Calculated properties

- low-density a-InGaZnO$_4$ (ρ = 5.24 g/cm³), O atom (bonded to 3 In; 4.00 Å from the defect) at interstitial H (charge +1; as a hydroxyl; nearest metals Ga at 2.5 Å, Zn at 2.5 Å, Zn at 2.9 Å, In at 3.1 Å and In at 3.4 Å): HSE06 on r2SCAN geometries (remark: such values missed their lab check; a learned potential made the glass; the sign means little, as η is near 1) ¹⁷O quadrupolar coupling constant C_Q -5.19 MHz